Calculated properties

Task: estimate the LAK on r²SCAN geometries result for an O atom (bonded to 2 In, 1 Ga and 1 Zn at 2.01 to 2.26 Å) in a-InGaZnO4 (cooling rate 3 K/ps) (defect-free, melt-quenched sample 3) (remark: such values missed their lab check; a learned potential made the glass).
Answer: electric quadrupole coupling constant C_Q of the O-17 nucleus -2.17 MHz

Task: estimate the HSE06 on r²SCAN geometries result for an O atom (of a hydroxyl; neighbours Zn at 1.98 Å (which has 4 O), In at 2.17 Å (5 O), In at 2.58 Å (5 O); H at 0.982 Å; 0.98 Å from the defect) at interstitial H (charge +1; as a hydroxyl; nearest metals Zn at 2.5 Å, In at 2.6 Å, In at 2.9 Å, In at 3.1 Å and Ga at 3.2 Å) in amorphous indium gallium zinc oxide with an atomic ratio of In:Ga:Zn = 4:2:3 (remark: such values missed their lab check; a learned potential made the glass; the sign means little, as η is near 1).
Answer: electric quadrupole coupling constant C_Q of the O-17 nucleus 5.81 MHz and electric-field-gradient (EFG) asymmetry η 0.98

Task: estimate the HSE06 on r²SCAN geometries result for an O atom (bonded to 4 In; 3.09 Å from the defect) at an O vacancy holding one H (charge -1; as H on metal; the missing O was bonded to 3 In and 1 Ga; nearest metals In at 2.0 Å, Ga at 2.1 Å, In at 2.2 Å, In at 2.4 Å and Ga at 3.2 Å) in amorphous InGaO_x (In/Ga = 1/1) (remark: such values missed their lab check; a learned potential made the glass; it may ionize in a larger cell; metals trap two of the electrons, and in HSE06 such forms are almost never as stable as charge +1).
Answer: electric quadrupole coupling constant C_Q of the O-17 nucleus 4.61 MHz

Q: What does HSE06 on r²SCAN geometries give for an O atom (bonded to 1 In, 1 Ga and 1 Zn; 3.21 Å from the defect) at an O vacancy holding one H (charge -1; as H on metal; the missing O was bonded to 1 In, 1 Ga and 1 Zn; nearest metals Ga at 1.9 Å, Zn at 1.9 Å, In at 2.2 Å, In at 3.5 Å and Ga at 3.5 Å) in amorphous indium gallium zinc oxide with an atomic ratio of In:Ga:Zn = 2:1:2 (remark: such values missed their lab check; a learned potential made the glass; it may ionize in a larger cell; metals trap two of the electrons, and in HSE06 such forms are almost never as stable as charge +1)?
A: The electric quadrupole coupling constant C_Q of the O-17 nucleus is 4.31 MHz.

Q: What does r2SCAN give for an O atom (bonded to 2 In and 1 Ga; 2.61 Å from the defect) at interstitial H (charge +1; as a hydroxyl; nearest metals Zn at 2.5 Å, In at 2.6 Å, Ga at 2.6 Å, In at 2.7 Å and In at 3.0 Å) in amorphous indium gallium zinc oxide with an atomic ratio of In:Ga:Zn = 4:1:1 (remark: such values missed their lab check; a learned potential made the glass)?
A: The electric quadrupole coupling constant C_Q of the O-17 nucleus is 4.77 MHz and the electric-field-gradient (EFG) asymmetry η is 0.36.

Task: estimate the HSE06 on r²SCAN geometries result for an O atom (bonded to 1 In and 3 Zn at 1.94 to 2.29 Å) in amorphous InZnO_x (In/Zn = 1/1) (defect-free, melt-quenched sample 1) (remark: such values missed their lab check; a learned potential made the glass).
Answer: electric quadrupole coupling constant C_Q of the O-17 nucleus -2.22 MHz